Calculations on a (1 1 2)-oriented surface of orthorhombic La2In3Bi3 (space group Pmmm) with RPBE (remark: on (112), O next to La, H to Bi and La) yield an E_a(H2O(g) dissociative adsorption, RPBE) of 0.40 eV, a ΔE‡(H2O* dissociation, RPBE) of 0.90 eV, a RPBE transition-state energy for H2O dissociation of 0.404 eV and a RPBE dissociative adsorption energy of H2O (adjacent fragments) of -0.13 eV.
With RPBE, we obtain for AgZn2InPo4 (space group I-42m) a H adsorption energy (RPBE) of 1.13 eV.
Calculations on ReBe16Sn15As32 (space group P-4) with r²SCAN yield a calculated E_gap of 0.3 eV.
With r²SCAN, we obtain for triclinic Ba7VW8O32 (space group P1) an elastic shear modulus of 25 GPa and a Young's modulus of 65 GPa.
With r²SCAN+rVV10, we obtain for tetragonal La2InO2 (space group I4/mmm) a surface energy of the most stable facet and termination of 0.74 J/m².
With r²SCAN+rVV10, we obtain for a (1 1 -1)-oriented surface of monoclinic AuGa3(NO2)4(NO3)16 (space group C2) (remark: perhaps lowered by a distortion) a γ_surf of 0.3 J/m².
Calculations on the (301) surface of V2Cr3Si3 (space group Ibam) with r²SCAN yield a γ_surf of 2.2 J/m².
With r²SCAN, we obtain for rhombohedral VMnFe4Si2 (space group R-3m) an E_f of -0.3 eV per atom.
With HSE, we obtain for orthorhombic Ca2MoO4 (space group Pbca) a calculated E_gap of 1.7 eV.
With evGW0 from r²SCAN, we obtain for rhombohedral Sr4HfO6 (space group R-3c) a minimum direct band gap (evGW0) of 6.25 eV.
With r²SCAN+rVV10, we obtain for orthorhombic CsDyW2O8 (space group Pccm) (remark: 4f moments left out) a magnetic moment of 0.0 μ_B/atom.
With r²SCAN, we obtain for the (101) surface of Ba4Pd (space group P2/m) a γ_surf of 0.3 J/m².